- isolated slab with 16 metal-atom layers built from bulk P21/c Hf0.5Zr0.5O2 in the (011) orientation, Hf/Zr/Hf/Zr plane sequence, bare faces: r2SCAN+rVV10 (remark: this method missed its lab check) Δd_13,14/d_bulk (cation layers counted from the higher-vacuum-level face) -2.8 %, Δd_14,15/d_bulk (cation layers counted from the higher-vacuum-level face) 5.5 %, Δd_15,16/d_bulk (cation layers counted from the higher-vacuum-level face) -16.5 %